{"compound": "barium aluminum tantalum oxide Ba2AlTaO6", "space_group": "Fm-3m", "method": "DFT (r2SCAN)", "self-trapping energy of the hole polaron [eV]": 0.33, "self-trapped hole (STH) level above E_v [eV]": 1.40}
{"compound": "CsLaO2", "space_group": "P63/mmc", "method": "r2SCAN+rVV10", "self-trapping energy of the hole polaron [eV]": 0.39, "self-trapped hole (STH) level above E_v [eV]": 1.16}
{"compound": "BaBr2·2H2O", "space_group": "I4mm", "method": "r2SCAN+rVV10", "self-trapping energy of the hole polaron [eV]": 0.82, "self-trapped hole (STH) level above E_v [eV]": 2.28}
{"compound": "lead tantalum oxide PbTa2O6", "space_group": "C2/c", "method": "DFT (r2SCAN)", "self-trapping energy of the hole polaron [eV]": 0.38, "self-trapped hole (STH) level above E_v [eV]": 1.18}
{"compound": "lithium zinc chloride Li2ZnCl4", "space_group": "Cmmm", "method": "DFT (r2SCAN)", "self-trapping energy of the hole polaron [eV]": 0.81, "self-trapped hole (STH) level above E_v [eV]": 2.33}
{"compound": "YAl(BO3)2", "space_group": "R-3", "method": "DFT (r2SCAN)", "self-trapping energy of the hole polaron [eV]": 0.95, "self-trapped hole (STH) level above E_v [eV]": 2.39}
{"compound": "La2O2(SO4)", "space_group": "C2/c", "method": "DFT (r2SCAN)", "self-trapping energy of the hole polaron [eV]": 0.76, "self-trapped hole (STH) level above E_v [eV]": 2.14}
{"compound": "β-Li3PO4", "method": "DFT (r2SCAN)", "self-trapping energy of the hole polaron [eV]": 0.95, "self-trapped hole (STH) level above E_v [eV]": 2.61}
{"compound": "lutetium aluminum oxide LuAlO3", "space_group": "Pnma", "method": "r2SCAN+rVV10", "self-trapping energy of the hole polaron [eV]": 0.44, "self-trapped hole (STH) level above E_v [eV]": 1.33}
{"compound": "BaSiO3", "space_group": "R-3m", "method": "DFT (r2SCAN)", "self-trapping energy of the hole polaron [eV]": 0.55, "self-trapped hole (STH) level above E_v [eV]": 1.99}
{"compound": "zinc beryllium oxide ZnBeO2", "space_group": "Pna2_1", "method": "DFT (r2SCAN)", "self-trapping energy of the hole polaron [eV]": 0.21, "self-trapped hole (STH) level above E_v [eV]": 0.79}
{"compound": "SiNF", "space_group": "Pca21", "method": "r2SCAN+rVV10", "self-trapping energy of the hole polaron [eV]": 0.47, "self-trapped hole (STH) level above E_v [eV]": 1.59, "activation energy for hole hopping [eV]": 0.19}
{"compound": "rubidium aluminum molybdenum oxide RbAlMo2O8", "space_group": "P-3m1", "method": "DFT (r2SCAN)", "self-trapping energy of the hole polaron [eV]": 0.37, "self-trapped hole (STH) level above E_v [eV]": 1.27}
{"compound": "RbTl(IO3)2", "space_group": "R3m", "method": "DFT (r2SCAN)", "self-trapping energy of the hole polaron [eV]": 0.63, "self-trapped hole (STH) level above E_v [eV]": 2.00}
{"compound": "behierite (TaBO4)", "method": "DFT (r2SCAN)", "self-trapping energy of the hole polaron [eV]": 0.09, "self-trapped hole (STH) level above E_v [eV]": 1.01}
{"compound": "B1 BaO", "method": "DFT (r2SCAN)", "self-trapping energy of the hole polaron [eV]": 0.15, "self-trapped hole (STH) level above E_v [eV]": 1.07}
{"compound": "PbFCl-type YOCl", "method": "DFT (r2SCAN)", "self-trapping energy of the hole polaron [eV]": 0.58, "self-trapped hole (STH) level above E_v [eV]": 1.56}
{"compound": "sodium scandium oxide NaScO2", "space_group": "P6_3/mmc", "method": "DFT (r2SCAN)", "self-trapping energy of the hole polaron [eV]": 0.34, "self-trapped hole (STH) level above E_v [eV]": 1.10}
{"compound": "BaHf(BO3)2", "space_group": "R-3", "method": "DFT (r2SCAN)", "self-trapping energy of the hole polaron [eV]": 0.75, "self-trapped hole (STH) level above E_v [eV]": 2.02}
{"compound": "Cs2NiF6", "space_group": "Fm-3m", "method": "DFT (r2SCAN)", "self-trapping energy of the hole polaron [eV]": 0.71, "self-trapped hole (STH) level above E_v [eV]": 1.60}
{"compound": "wurtzite LiCl", "method": "DFT (r2SCAN)", "self-trapping energy of the hole polaron [eV]": 1.10, "self-trapped hole (STH) level above E_v [eV]": 3.11}
{"compound": "LiSiBO4", "space_group": "I-4", "method": "DFT (r2SCAN)", "self-trapping energy of the hole polaron [eV]": 1.11, "self-trapped hole (STH) level above E_v [eV]": 2.74}
{"compound": "Cs2BiCl4F", "space_group": "P4/mmm", "method": "r2SCAN+rVV10", "self-trapping energy of the hole polaron [eV]": 0.37, "self-trapped hole (STH) level above E_v [eV]": 1.15, "activation energy for hole hopping [eV]": 0.20}
{"compound": "CeZr2O6", "space_group": "Pmmn", "method": "r2SCAN+rVV10", "self-trapping energy of the hole polaron [eV]": 0.55, "self-trapped hole (STH) level above E_v [eV]": 1.74}